DFT results

formula, system, theory, remark, result
amorphous HfO2 surface with an OH density of 6.7 nm⁻², "(cyclopentadienyl)tris(dimethylamido)hafnium adsorbed on a full inhibitor layer of 1-hexyne (bound by BuCCH + OH* → C6H9* + H2O; 5.0 per nm²), less one molecule per cell,, 1.19 nm² cell, gas at 10 Pa", transition-state theory on r2SCAN+rVV10, not checked against measurements; one patch of a glass that a learned potential made; with estimated vibrations, "log₁₀ of the equilibrium fractional surface coverage of the undissociated molecule at 250 °C, reactions excluded -7.8"
clean Ru(0001), "reaction SiH2(NEt2)2 → C8H21N2Si* + H* (by C-H scission; SiH2(NEt2)2 = bis(diethylamino)silane) at a full inhibitor layer of butanethiol (bound by BuSH → C4H9S* + ½ H2; 5.7 per nm²), 1.57 nm² cell", optB88-vdW//r2SCAN+rVV10, "not checked against measurements; a higher saddle may lie on the way; an unconfirmed saddle; the inhibitors move aside, over an unknown barrier", "apparent activation energy relative to the separated reactants 2.40 eV; activation energy from the adsorbed state 3.22 eV; change in transition-state energy on inhibition, inhibited minus uninhibited, most favourable site on each surface 5.21 eV"
pristine TiN(100), "reaction EtI → I* + C2H5* (EtI = iodoethane), 1.16 nm² cell, gas at 10 Pa", transition-state theory on rev-vdW-DF2//r2SCAN+rVV10, "this method missed its lab check on sticking probabilities; no saddle was found; the product can fall back, so it assumes a further step that takes 1 s", "log10 of the net rate per site in s⁻¹ at 150 °C, for this reaction in the absence of competing ones 4.3; log10 of the net rate per site in s⁻¹ at 250 °C, for this reaction in the absence of competing ones 3.8; log10 of the net rate per site in s⁻¹ at 350 °C, for this reaction in the absence of competing ones 1.3; log10 of the net rate per site in s⁻¹ at 450 °C, for this reaction in the absence of competing ones -0.6"
amorphous SiO2 surface with an OH density of 4.1 nm⁻², "reaction AlH3(NMe3) → AlH3* + NMe3 (AlH3(NMe3) = trihydrido(trimethylamine)aluminium), 1.45 nm² cell, gas at 10 Pa", transition-state theory on ωB97M-V//r2SCAN+rVV10, r2SCAN+rVV10 missed its lab check on sticking probabilities; one patch of a glass that a learned potential made; the saddle may be that of another motion; the slab has a lower form, "log10 of the net rate per site in s⁻¹ at 150 °C, for this reaction in the absence of competing ones 0.7; log10 of the net rate per site in s⁻¹ at 250 °C, for this reaction in the absence of competing ones 1.4; log10 of the net rate per site in s⁻¹ at 350 °C, for this reaction in the absence of competing ones 1.6; log10 of the net rate per site in s⁻¹ at 450 °C, for this reaction in the absence of competing ones 1.7"